Computed values

formula; space group; functional; result
KPZn; P6₃/mmc, no. 194; DFT (r2SCAN); "mean Bader basin volume (K) 21.4 Å³; mean Bader basin volume (Zn) 18.5 Å³; mean Bader basin volume (P) 32.5 Å³"
Ba3InSb2O9; P-3m1; DFT (r2SCAN); "mean Bader basin volume (Ba) 22.3 Å³; mean Bader basin volume (In) 11.3 Å³; mean Bader basin volume (Sb) 10.0 Å³; mean Bader basin volume (O) 13.4 Å³"
Nb₂PdPt₆; C2/m, no. 12; DFT (r2SCAN); "mean Bader basin volume (Nb) 11.8 Å³; mean Bader basin volume (Pd) 14.5 Å³; mean Bader basin volume (Pt) 17.1 Å³"
AgGe₂Y₂; C2/m, no. 12; DFT (r2SCAN); "mean Bader basin volume (Y) 17.2 Å³; mean Bader basin volume (Ag) 21.8 Å³; mean Bader basin volume (Ge) 25.9 Å³"
Rb2Li14Sn3O14; Immm; DFT (r2SCAN); "mean Bader basin volume (Rb) 24.0 Å³; mean Bader basin volume (Li) 2.9 Å³; mean Bader basin volume (Sn) 10.2 Å³; mean Bader basin volume (O) 16.3 Å³"
B₂H₈Zn; I4₁22, no. 98; DFT (r2SCAN); "mean Bader basin volume (Zn) 10.8 Å³; mean Bader basin volume (B) 3.6 Å³; mean Bader basin volume (H) 9.6 Å³"
Al₁₁LaRh; C2/m, no. 12; DFT (r2SCAN); "mean Bader basin volume (La) 22.3 Å³; mean Bader basin volume (Rh) 31.3 Å³; mean Bader basin volume (Al) 15.4 Å³"
PbO-type FeSe; -; r2SCAN+rVV10; "mean Bader basin volume (Fe) 12.8 Å³; mean Bader basin volume (Se) 29.2 Å³"